Computed values

Crystal, Space group, Functional, Remark, Result
hafnium zirconium titanium oxide HfZrTi2O8, "Pm, monoclinic", SevenNet-0 (machine-learned potential), -, volume per atom 11.2 Å^3/atom
PbZn5Se3Te3, P3m1, HSEsol, doubtful: the gap is so narrow that the bands may be crossed or inverted, theoretical direct band gap 0.677 eV